W$_4$Mo intermetallic (Fmmm, #69), (010) slab, 4.5 Å film by DFT (PBEsol) => ⟨d$_{NN}$⟩ 2.572 Å, slab thickness d between the centres of the outermost atoms 2.086 Å, shortest interatomic contact 2.515 Å